First-principles data

Within r2SCAN+rVV10, the band of the symmetric C-H stretch of CH3 bonded to Ge (one mode per cell) at the reacting site after the step SiH3CH3(g) → SiH3* + CH3* (at neighbouring atoms of two dimers in one row (bare Ge and bare Ge)) on otherwise H-passivated Si(001)-(2×1) surface (computational cell 2.4 nm² in area) (remark: the product may have lower forms) is found to have an average bond length for the stretching mode of 1.091 Å and an interatomic force constant along the bond axis, from the Cartesian Hessian of 31.0 eV/Å².

Within rev-vdW-DF2, the band of the Hf-N stretch of N bonded to two C and Hf (mixed with the skeletal bend at N bonded to two C and Hf; one mode per cell) at the reacting site after the step O-H* + O-Hf(C5H5)(NMe2)2* → (O)2Hf(C5H5)(NMe2)* + HNMe2 (earlier: HfCp(NMe2)3 binds at O-H and loses NMe2 as HNMe2) on amorphous SiO<sub>2</sub> surface carrying 4.1 × 10¹⁴ OH/cm² (computational cell 1.5 nm² in area) (remark: one small patch, and a learned potential made the glass; the product may have lower forms) is found to have an average bond length for the stretching mode of 2.086 Å.